Computed values

PBE run on CuScTe2 (P3m1, trigonal), -2% uniaxial strain parallel to [11-20] finished: energy relative to the unstrained structure = 2.169 meV per atom, applied uniaxial stress (σ > 0 for tension) = -1.289 GPa
PET-OMat-S (machine-learned potential) run on ordered Sn0.5Ge0.5O2 (Cmmm, orthorhombic), +2.4% strain along the [010] axis, no transverse cell relaxation finished: energy relative to the unstrained structure = 7.161 meV per atom, applied uniaxial stress (σ > 0 for tension) = 8.150 GPa
CHGNet 0.3.0+D3(BJ) (machine-learned potential) run on HfO8Si2Sn (Pm, monoclinic), +3% equibiaxial strain in (001), other strain components zero finished: energy relative to the unstrained structure = 27.12 meV per atom, ⟨σ_∥⟩ (tension positive) = 13.65 GPa
PET-OMat-S (machine-learned potential) run on MnFeGe2 (P6/mmm), +1% biaxial strain in the (0001) plane finished: energy relative to the unstrained structure = 2.935 meV per atom, ⟨σ_∥⟩ (tension positive) = 3.160 GPa
PBE+D3(BJ) run on MoS2Se2W (P-6m2, hexagonal), +3% equibiaxial strain in (0001), other strain components zero finished: energy relative to the unstrained structure = 25.36 meV per atom, ⟨σ_∥⟩ (tension positive) = 7.007 GPa
MACE-MPA-0 (machine-learned potential) run on S8TaTi2V (Cmm2, orthorhombic), biaxial ε_∥ = +1%, (100) plane finished: energy relative to the unstrained structure = 2.000 meV per atom, ⟨σ_∥⟩ (tension positive) = 1.613 GPa
PET-MAD-S 1.6 (machine-learned potential) run on CdSSeZn (P3m1, trigonal), -2.4% uniaxial strain parallel to [0001] finished: energy relative to the unstrained structure = 3.652 meV per atom, applied uniaxial stress (σ > 0 for tension) = -1.982 GPa
MEAM (force field) run on CoFe (Cm, monoclinic), +2.4% strain along the [100] axis, no transverse cell relaxation finished: energy relative to the unstrained structure = 5.710 meV per atom, applied uniaxial stress (σ > 0 for tension) = 6.435 GPa
PET-MAD-S 1.6 (machine-learned potential) run on AsGaIn3N3 (Pm, monoclinic), -3.6% uniaxial strain parallel to [100] finished: energy relative to the unstrained structure = 11.92 meV per atom, applied uniaxial stress (σ > 0 for tension) = -6.115 GPa
SevenNet-l3i5 (machine-learned potential) run on AlBi2O6Sc (R3, rhombohedral), biaxial ε_∥ = +3%, (0001) plane finished: energy relative to the unstrained structure = 20.13 meV per atom, ⟨σ_∥⟩ (tension positive) = 7.999 GPa
PET-OMAD-S (machine-learned potential) run on HgKSb (P63/mmc, hexagonal), -4.5% uniaxial strain parallel to [1-100] finished: energy relative to the unstrained structure = 14.54 meV per atom, applied uniaxial stress (σ > 0 for tension) = -2.913 GPa
PET-MAD-S 1.6 (machine-learned potential) run on B2 MgSc (Pm-3m), +2% uniaxial strain along [110] finished: energy relative to the unstrained structure = 2.338 meV per atom, applied uniaxial stress (σ > 0 for tension) = 1.605 GPa
PET-OMat-S (machine-learned potential) run on ordered Sn0.25Ge0.75O2 (P2, monoclinic), +2% strain along the [001] axis, no transverse cell relaxation finished: energy relative to the unstrained structure = 4.440 meV per atom, applied uniaxial stress (σ > 0 for tension) = 6.844 GPa
MACE-MPA-0 (machine-learned potential) run on Al2As3Ga3N2 (R3m, rhombohedral), -2.25% strain along the [0001] axis, no transverse cell relaxation finished: energy relative to the unstrained structure = 5.630 meV per atom, applied uniaxial stress (σ > 0 for tension) = -4.436 GPa
PET-OMat-S (machine-learned potential) run on Ni2O5Sr3 (Immm, orthorhombic), +2.4% equibiaxial strain in (100), other strain components zero finished: energy relative to the unstrained structure = 11.55 meV per atom, ⟨σ_∥⟩ (tension positive) = 5.151 GPa
PET-OMAD-S (machine-learned potential) run on Al4Ga3InN8 (Cm, monoclinic), +1.5% uniaxial strain parallel to [001] finished: energy relative to the unstrained structure = 2.056 meV per atom, applied uniaxial stress (σ > 0 for tension) = 3.883 GPa